First-principles data

Q: What does HSE give for v_Zn in Hg1 S2 Zn1 in #8 (position 2a, x/a = 0.75, y/b = 0, z/c = 0.24) (remark: further charges may be stable)?
A: The charge-state transition level (2+/4+) referenced to the VBM is 0.18 eV, the charge-state transition level (2+/4+) under the CBM is 1.34 eV, the charge-state transition level (0/2+) referenced to the VBM is 0.56 eV, the charge-state transition level (0/2+) under the CBM is 0.96 eV, the charge-state transition level (2−/0) referenced to the VBM is 0.73 eV and the charge-state transition level (2−/0) under the CBM is 0.79 eV.